MgTiO3 in C2/m, no. 12, on the lattice of MgSiO3 by PBEsol+DMFT => largest long-lived d-shell local moment in the paramagnetic state 0.025 μ_B, maximum short-time (τ = 0) d-shell moment 1.228 μ_B
TiNbVW in F-43m, no. 216, at 1.5 GPa by r2SCAN+D3(BJ) => N(E) within ~0.2 eV of EF 1.563 states/eV per atom, Fermi-surface average of vF 3.969 10⁵ m/s